According to Boltzmann equation in r²SCAN, cubic SbB3O6 [P213] (temperature: 300) has an average relative linewidth ⟨Γ/ω⟩ at room temperature from the r2SCAN phonon Boltzmann equation of 33.34 %.
According to Boltzmann equation in r²SCAN, rhombohedral Cs2NaAs3O9 [R3] has an average relative linewidth ⟨Γ/ω⟩ at room temperature from the r2SCAN phonon Boltzmann equation of 16.30 %.
According to Boltzmann equation in r²SCAN, CrZrV2O6 [R3] (temperature: 300) has an average relative linewidth ⟨Γ/ω⟩ at room temperature from the r2SCAN phonon Boltzmann equation of 0.98 % and a coherence fraction κ_C/(κ_P + κ_C) at room temperature from r2SCAN BTE calculations of 1.36 %.